DFT results

Task: estimate the HSE12s result for VZr2Se3S3 (P1) (remark: doubtful: it includes the strain energy of another functional's geometry).
Answer: mixing energy relative to VZr2S6 and VZr2Se6 in the P-31m structure -11.15 meV/atom